compound; space group; case; functional; cohesive energy E_coh [eV per atom]; lab value
Cr₂S₃O₁₂; R3̄; -; r2SCAN+rVV10; 4.76; -
RbCuZrS3; Cmcm; -; DFT (r2SCAN); 4.69; -
lithium aluminum oxide (LiAlO₂); P4₁2₁2; -; r2SCAN+rVV10; 5.75; -
HfRh3; Pm-3m; -; r2SCAN+rVV10; 6.82; -
Na₂SiO₃; Cmc2₁; -; DFT (r2SCAN); 5.11; -
NiSO₄; Cmcm; -; DFT (r2SCAN); 4.54; -
L12 PtFe₃; -; -; DFT (r2SCAN); 5.07; -
Au; Fm3̄m; -; r2SCAN+rVV10; 3.81; cohesive energy = 3.82 eV per atom (heat of atomization)
V2CAs; P63/mmc; -; DFT (r2SCAN); 5.56; -
orthorhombic SnCd₂O₄; -; -; DFT (r2SCAN); 3.92; -
BaGa4Se7; Pc; -; DFT (r2SCAN); 3.62; -
Ag₂GeS₃; Cmc2₁; -; r2SCAN+rVV10; 3.55; -
tantalum chloride (TaCl₃); C2/m; -; DFT (r2SCAN); 4.40; -
Ti2GeC MAX phase; P63/mmc; -; DFT (r2SCAN); 6.10; -
intermetallic GdAl₂; Fd3̄m; -; DFT (r2SCAN); 4.31; -
CaBi2; Cmcm; -; r2SCAN+rVV10; 3.08; -
ytterbium boride (YbB₆); Pm3̄m; -; DFT (r2SCAN); 6.07; -
xenotime YPO₄; -; -; DFT (r2SCAN); 6.45; -
Ba₆SbB₃S₁₂; P2₁/c; -; DFT (r2SCAN); 4.75; -
pyrophanite (TiMnO₃); -; -; r2SCAN+rVV10; 6.26; -
antifluorite PbMg₂; -; -; DFT (r2SCAN); 2.25; -
aluminum iodide (AlI₃); P2₁/c; geometry optimized at the r²SCAN+rVV10 level; RPA; 2.52; cohesive energy = 2.46 eV per atom (heats of formation)
Cu₁₂Sb₄S₁₃ tetrahedrite; -; -; DFT (r2SCAN); 3.59; -
rock-salt CaSe; Fm-3m; on the r2SCAN+rVV10 structure; AFQMC; 4.52; cohesive energy = 776 kJ/mol (heats of formation)